Computed values

[RPBE on r²SCAN geometries] AlTi2C (space group P63/mmc), niobium diffusing by the vacancy mechanism, on Al's site, paired with a vacancy of Al (remark: the same calculation in r2SCAN missed its lab check; an upper bound): activation energy for diffusion with a frozen-in vacancy concentration = 0.57 eV
[optB86b-vdW on r²SCAN geometries] RhAl (rhodium aluminide) (space group Pm-3m), gold diffusing by the vacancy mechanism, on Al's site, paired with a vacancy of Al (remark: the same calculation in r2SCAN missed its lab check): activation energy for diffusion with a frozen-in vacancy concentration = 2.58 eV
[optB86b-vdW on r²SCAN geometries] NbB2 (niobium diboride) (space group P6/mmm), hafnium diffusing by the vacancy mechanism, on Nb's site, paired with a vacancy of Nb (remark: the same calculation in r2SCAN missed its lab check): activation energy for diffusion with a frozen-in vacancy concentration = 6.18 eV
[PBEsol on r²SCAN geometries] OsAl (space group Pm-3m), Sn migration by the vacancy mechanism, on Os's site, paired with a vacancy of Os (remark: the same calculation in r2SCAN missed its lab check; an upper bound): activation energy for diffusion with a frozen-in vacancy concentration = 2.95 eV